{"compound": "VZn2Al", "space_group": "P4/mmm", "method": "DFT-r2SCAN", "density [g/cm³]": 6.31, "energy above competing phases [meV/atom]": -14, "cohesive energy [eV/atom]": 2.99, "states at Fermi level [per eV per atom]": 0.28}
{"compound": "Hf7YSr16O32", "space_group": "Pm", "method": "PBE0", "density [g/cm³]": 6.26, "energy above competing phases [meV/atom]": 36}